| crystal | case | method | remark | Ir 4f7/2 BE (vs. EF, one-point calibration to experiment) [eV] | iridium 4f7/2 core-electron binding energy shift (ΔCEBE) from the same level in the substrate [eV] |
|---|---|---|---|---|---|
| bare Ir(111) | surface Ir atom (bonded to 9 Ir, and to 2 C of the adsorbate; 0.2 Å above the adsorbate-free surface's top heavy atom; one of 2 alike) beside reacted MgCp2 (split into C5H5Mg (on Ir) and C5H5 (on Ir)), coverage 0.98 per nm² | RPBE ΔSCF on r2SCAN+rVV10 geometries | its lab check passed, but had no case like this; other products may be lower | 60.62 | -0.19 |